Calculated properties

Task: estimate the HSE06 ΔSCF result for an O atom (bonded to 4 Ga at 1.88 to 2.13 Å; 6.1 Å into the β-Ga2O3 from the interface) in a stack of a-SiO2/(-201) β-Ga2O3 heterostructure (remark: atoms' shifts narrowly missed their lab check; one small model of the interface).
Answer: O 1s core-level shift relative to the mean binding energy inside the β-Ga2O3 0.14 eV

Q: What does rev-vdW-DF2 give for the reaction CH2CHCH2* → CH2CHCH* + H* on Rh(111) (remark: this method missed its lab check)?
A: The reaction barrier measured from the adsorbed reactant is 0.53 eV.

Task: estimate the r2SCAN + T-matrix and Boltzmann transport result for a Pt-on-C substitution in 3C-SiC (F-43m, no. 216) (neutral) (remark: this method missed its lab check).
Answer: κ_L at 300 K with 1 × 10¹⁷ defects/cm³ 500 W m-1 K-1, phonon heat conductivity for 1 × 10¹⁸ defects per cubic centimetre at 300 K 471 W m-1 K-1, lattice heat conductivity for 1 × 10¹⁹ defects per cubic centimeter at 300 K 354 W m-1 K-1 and κ_L at 300 K with 1 × 10²⁰ defects/cm³ 148 W m-1 K-1

Q: What does r2SCAN-D4//ωB97X-D3(BJ) give for gaseous ZrBr2 (name: zirconium dibromide) (remark: not checked against measurements)?
A: The adiabatic ionisation potential (AIP) is 7.10 eV and the EA_vert is 1.30 eV.